Bi<sub>3</sub>Ba<sub>2</sub>Rb<sub>2</sub> in No. 199 by DFT (r2SCAN) → formation energy -0.7 eV/atom
Hf<sub>4</sub>C<sub>3</sub>Br<sub>2</sub> in No. 164 by r2SCAN+rVV10 → formation energy -1.2 eV/atom
LuTlF<sub>6</sub> in No. 187 by DFT (r2SCAN) → formation energy -3.1 eV/atom
TiNiSi-type NiMnSi by r2SCAN+rVV10 → formation energy -0.5 eV/atom
Tl2TeCl6 in Fm-3m by DFT (r2SCAN) → formation energy -1.0 eV/atom
Cu4TiS4 in I-42m by r2SCAN+rVV10 → formation energy -0.7 eV/atom
MgAl2S4 in Imma by DFT (r2SCAN) → formation energy -1.4 eV/atom
FeMnCs<sub>2</sub>Cl<sub>6</sub> in No. 38 by r2SCAN+rVV10 → formation energy -1.9 eV/atom
Ni<sub>4</sub>FeGd in No. 187 by DFT (r2SCAN) → formation energy -0.2 eV/atom
bismuth titanate in No. 42 by r2SCAN+rVV10 → formation energy -2.3 eV/atom
Ga<sub>3</sub>Co<sub>2</sub>U<sub>3</sub> in No. 63 by DFT (r2SCAN) → formation energy -0.1 eV/atom
Ga<sub>2</sub>Sr<sub>3</sub>P<sub>4</sub> in No. 15 by DFT (r2SCAN) → formation energy -1.1 eV/atom
AuCu<sub>2</sub>K<sub>3</sub>Te<sub>3</sub> in No. 194 by DFT-PBE → formation energy -0.6 eV/atom
InAg<sub>5</sub>Se<sub>4</sub> in No. 4 by r2SCAN+rVV10 → formation energy -0.2 eV/atom
Ca<sub>2</sub>BN<sub>5</sub> in No. 12 by r2SCAN+rVV10 → formation energy -0.9 eV/atom
Na(HF)<sub>2</sub>F·H<sub>2</sub>O in No. 5 by r2SCAN+rVV10 → formation energy -1.8 eV/atom
CoBeB in Pnma by DFT (r2SCAN) → formation energy -0.2 eV/atom
PbCu2S2 in P-3m1 by r2SCAN+rVV10 → formation energy -0.3 eV/atom
RuScSr<sub>2</sub>O<sub>6</sub> in No. 11 by DFT (r2SCAN) → formation energy -2.7 eV/atom
tantalum oxynitride in No. 62 by DFT (r2SCAN) → formation energy -1.9 eV/atom
AlAsO4 in C2221 by DFT (r2SCAN) → formation energy -2.2 eV/atom; vs measured: AlAsO4 (P3121): formation enthalpy = -1431.1 kJ/mol (298.15 K)
LaLiGe in No. 62 by hybrid DFT (HSE06) → formation energy -0.8 eV/atom
Pb<sub>2</sub>CdNa in No. 139 by DFT (LDA) → formation energy -0.1 eV/atom
palladium(II) chloride in No. 51 by DFT-PBE → formation energy -0.5 eV/atom; vs measured: PdCl2 (phase not stated): formation enthalpy = -198.7 kJ/mol, or -0.6865 eV/atom (298 K)
SnIrHf in No. 189 by DFT (r2SCAN) → formation energy -0.8 eV/atom
VMgSiO<sub>4</sub> in No. 63 by r2SCAN+U → formation energy -2.8 eV/atom
VRbN<sub>2</sub> in No. 129 by r2SCAN+rVV10 → formation energy -0.9 eV/atom
BaSm2O4 in Pnma by r2SCAN+rVV10 → formation energy -3.5 eV/atom
AlMgLiF<sub>6</sub> in No. 149 by DFT (r2SCAN) → formation energy -3.7 eV/atom
CrBS<sub>3</sub> in No. 167 by DFT-PBE → formation energy -0.4 eV/atom
K2BaPt2Te4 in Immm by r2SCAN+rVV10 → formation energy -1.0 eV/atom
Ti<sub>2</sub>CrO<sub>6</sub> in No. 15 by DFT-PBE → formation energy -2.6 eV/atom